DFT results

| Compound | Space group | Case | Functional | Average DOS within approximately ±0.4 eV of the Fermi level [states/eV per atom] |
|---|---|---|---|---|
| Ti4InSnC2 | P-6m2 | neutral Sn monovacancy, periodic cell with 32 atoms | DFT (PBEsol) | 0.476 |